Computed values

We ran r²SCAN+rVV10 on a neutral Be atom on Ga's site in clean GaAs(001)-c(4×4)β (1.28 nm² cell) (remark: this method missed its lab check) and found that its segregation energy from the ninth atomic layer to the third atomic layer (negative if favourable) is -0.19 eV, its segregation energy from the ninth atomic layer to the fifth atomic layer (negative if favourable) is 0.03 eV and its segregation energy from the ninth atomic layer to the seventh atomic layer (negative if favourable) is 0.03 eV.

When a neutral Ge atom on Ga's site in clean GaAs(001)-c(4×4)β (1.28 nm² cell) is calculated with rev-vdW-DF2//r²SCAN+rVV10 (remark: r2SCAN+rVV10 missed its lab check), the segregation energy from the ninth atomic layer to the third atomic layer (negative if favourable) is -0.51 eV, the segregation energy from the ninth atomic layer to the fifth atomic layer (negative if favourable) is -0.13 eV and the segregation energy from the ninth atomic layer to the seventh atomic layer (negative if favourable) is 0.02 eV.

When a neutral S atom on P's site in H:InP(001)-2×2 (one H on each dimer, 1.39 nm² cell) is calculated with r²SCAN+rVV10 (remark: this method missed its lab check), the segregation energy from the ninth atomic layer to the third atomic layer (negative if favourable) is -0.36 eV, the segregation energy from the ninth atomic layer to the fifth atomic layer (negative if favourable) is -0.14 eV and the segregation energy from the ninth atomic layer to the seventh atomic layer (negative if favourable) is -0.07 eV.